First-principles data

the reaction Ir(hfac)(CO)2* + O* → Ir(CF3C(O)CC(CF3)O)(CO)2* + OH* on Ir(111) precovered with 5.0 O per nm² (1.61 nm² cell, hfac: hexafluoroacetylacetonate) was studied in RPBE//rev-vdW-DF2, where its E$_{a}$ relative to separately adsorbed reactants equals 2.79 eV.

Within rev-vdW-DF2, the surface reaction MoI$_{4}$(ads) + Zn(ads) → MoI$_{3}$(ads) + ZnI(ads) on Mo(110) bearing 14.3 preadsorbed Zn per nm² (surface cell area 1.12 nm²) (remark: this method missed its lab check on clean surfaces' barriers; the path's real top is probably higher; only an estimate, as no saddle converged) is found to have an E$_{a}$ relative to separately adsorbed reactants of 0.37 eV.

the step from cyclo[CH(O)CHCHCHCH]* and O* (initial state) to cyclo[CCHCH(O)CHCH]* and OH* (final state) on the Rh(100) facet was studied in r2SCAN+rVV10//rev-vdW-DF2 (remark: the same calculation in rev-vdW-DF2 missed its lab check), where its E$_{a}$ relative to separately adsorbed reactants equals 1.54 eV.

Within r2SCAN+rVV10//rev-vdW-DF2, the reaction NH3* + O* → NH2* + OH* on Si/Ti-terminated C54-TiSi2(131) (axes a < b < c) (remark: the same calculation in rev-vdW-DF2 missed its lab check) is found to have an E$_{a}$ relative to separately adsorbed reactants of 1.37 eV.

the reaction Al(C2H5)3Cl* + ZrCp2Cl* → Zr(C2H5)Cp2Cl* + Al(C2H5)2Cl* on Al-terminated D023-ZrAl3(110) was studied in RPBE//rev-vdW-DF2 (remark: the path's real top is probably higher; only an estimate, as no saddle converged), where its E$_{a}$ relative to separately adsorbed reactants equals 1.02 eV.